Calculated properties

Within RPBE, TiPt5Si (P4/mmm) (reactions: hydrogen, pH: 0) is found to have a UL(HER) from RPBE of -0.10 V and a hydrogen adsorption free energy (RPBE) of -0.10 eV.